Computed values

Q: What does HSE06 give for a (100)-oriented surface of SrRu2GeAs (I4mm) (4.2 Å film)?
A: The calculated bandgap energy is 0.00 eV.

Q: What does r2SCAN give for W2Mn4GeSi (P4/mmm)?
A: The density of states within about 0.4 eV of the Fermi energy is 0.395 states/eV per atom.

Task: estimate the r2SCAN result for a (100)-oriented surface of BaPt4Al4 (I4/m) (8.7 Å film).
Answer: mean nearest-neighbor separation 2.542 Å, geometric slab thickness excluding atomic radii 7.658 Å and minimum distance between any two atoms 2.429 Å

Q: What does mBEEF give for the (110) surface of TaCo5Al4 (P4/mmm) (7.9 Å film)?
A: The density of states within about 0.2 eV of the Fermi energy is 0.746 states/eV per atom.

Task: estimate the r2SCAN result for a (10-10)-oriented surface of 3R-silver indium oxide (4.7 Å film).
Answer: work function Φ 5.58 eV

Task: estimate the HSE06 result for the (110) surface of InNbO4 (C2/m) (11.1 Å film).
Answer: specific surface energy 0.67 J/m2

Task: estimate the HISS result for a (10-10)-oriented surface of Ca3NiAl3Si2 (P-62m) (5.9 Å film).
Answer: work function Φ 3.49 eV

Q: What does HSE06 give for Co3Ni3Cu (P63/m)?
A: The calculated bandgap energy is 0.00 eV.

Task: estimate the r²SCAN+D3(BJ) result for Te substituting for Se (site 1 of 2) in Pd3Se4 (R-3m) (1 in 16).
Answer: a 3.765 Å, c-axis length 33.59 Å, average distance from the dopant site to its 3 nearest neighbors 2.638 Å and relative change in volume per atom 1.266 %

Q: What does r2SCAN give for TaNb7As2P6 (Cm)?
A: The a is 15.35 Å, the unit cell dimension b is 3.356 Å and the c-axis length is 12.00 Å.

Q: What does r²SCAN+D3(BJ) give for a two-dimensional structure of MgTe (magnesium telluride) (R-3m) (2 layers)?
A: The electron affinity χ is 2.98 eV.

Task: estimate the HSE12s+SOC result for a (110)-oriented surface of ScRu2Bi (Fm-3m) (9.1 Å film).
Answer: work function Φ 3.91 eV

Q: What does PBEsol give for Mn4Ru4Rh4SiGe3 (P-43m)?
A: The D_calc is 10.16 g/cm^3, the mean nearest-neighbor separation is 2.555 Å, the a is 5.939 Å, the average distance between Ge and its 8 nearest neighbours is 2.582 Å and the average distance between Si and its 8 nearest neighbours is 2.541 Å.

Q: What does LDA give for Te substituting for S in Ag2CuSbS4 (I-42m) (1 in 16)?
A: The density of states within about 0.4 eV of the Fermi energy is 0.227 states/eV per atom.

Q: What does BEEF-vdW give for a (10-10)-oriented surface of Sr2Zn6Ga3 (P-62m) (20.0 Å film)?
A: The calculated bandgap energy is 0.00 eV.

Q: What does PBEsol give for Fe8Zn (I4/mmm) (remark: without LO-TO splitting)?
A: The maximum zone-center phonon frequency (no LO-TO splitting) is 307 cm-1.

Q: What does WC give for the (001) surface of FeBi2F8 (C2/m) (8.8 Å film)?
A: The magnetic moment is 0.36 μB per atom.

Task: estimate the vdW-DF-C09 result for Pb substituting for Ti in TiAl2 (C2/m) (1 in 18).
Answer: density of states within about 0.4 eV of the Fermi energy 0.508 states/eV per atom

Q: What does PET-OMat-S (machine-learned potential) give for Ir substituting for Rh in TaRhCu4 (F-43m) (1 in 4)?
A: The ΔE_sub is -0.04 eV.

Task: estimate the r²SCAN+D3(BJ) result for Ag substituting for Pt in 1T-platinum diselenide (1 in 9).
Answer: a 3.757 Å, c-axis length 5.073 Å, average distance from the dopant site to its 6 nearest neighbors 2.649 Å and relative change in volume per atom -1.695 %

Q: What does HSE06 give for a (10-10)-oriented surface of Pb4Cd2Se5Te (P-3m1) (11.0 Å film)?
A: The VBM depth below vacuum is 5.48 eV.

Task: estimate the r2SCAN result for La3MnGaS7 (P63) (remark: not the ground state).
Answer: calculated bandgap energy 1.46 eV

Task: estimate the r2SCAN result for La3Co2Ga3 (C2/m).
Answer: density of states within about 0.2 eV of the Fermi energy 0.513 states/eV per atom

Q: What does r2SCAN give for Ti3Mo2Pt (P4/mmm)?
A: The a is 3.167 Å, the c-axis length is 9.355 Å, the D_calc is 9.387 g/cm^3, the mean nearest-neighbor separation is 2.712 Å and the minimum distance between any two atoms is 2.694 Å.

Task: estimate the r²SCAN+rVV10 result for Cl substituting for S (site 7 of 8) in TiSn3S8 (P3m1) (1 in 24) (remark: doubtful).
Answer: total spin moment per cell 0.297 μB and highest spin magnetic moment among all atomic sites 0.065 μB

Q: What does optB88-vdW give for Au substituting for Co in ScCoAl5 (P4/mmm) (1 in 4) (remark: doubtful: it includes the strain energy of another functional's geometry)?
A: The ΔE_sub is 0.89 eV.

Task: estimate the LDA result for a neutral P vacancy in UNi2P2 (I4/mmm) (25-atom cell, from the pure elements).
Answer: E_f 2.64 eV

Q: What does r²SCAN+D3(BJ) give for neutral antisite Ti on the Sn sublattice (site 2 of 3) in TiSn3NbS10 (P3m1) (45-atom cell)?
A: The mean radial displacement of the defect's first coordination shell (positive outward) is -0.087 Å and the greatest distance moved by any host atom is 0.129 Å.

Task: estimate the r2SCAN result for Mg3VRh4 (R-3m).
Answer: formation energy from the elements -0.54 eV per atom

Task: estimate the MEAM (force field) result for Mn5Co2 (C2/c).
Answer: lowest zone-center optical phonon frequency (negative if imaginary) 105.7 cm-1

Task: estimate the r2SCAN result for In substituting for Mg in MgBeSn2P4 (I-4) (1 in 4).
Answer: a 5.651 Å, c-axis length 11.27 Å, average distance from the dopant site to its 4 nearest neighbors 2.547 Å and relative change in volume per atom 0.835 %

Task: estimate the PBEsol result for the (010) surface of AuAg5Zn6 (Cmmm) (6.6 Å film).
Answer: work function Φ 4.65 eV